First-principles data

[HSE06 on r²SCAN geometries] amorphous gallium zinc oxide with an atomic Ga:Zn ratio of 5:1, O atom (bonded to 3 Ga; 2.95 Å from the defect) at an O vacancy holding one H (charge +1; as H on metal; the missing O was bonded to 3 Ga; nearest metals Ga at 1.7 Å, Ga at 1.8 Å, Ga at 2.6 Å, Ga at 3.3 Å and Ga at 3.4 Å) (remark: such values missed their lab check; a learned potential made the glass; includes a lasting rearrangement of the glass): C_Q (e²qQ/h) of ¹⁷O = 6.21 MHz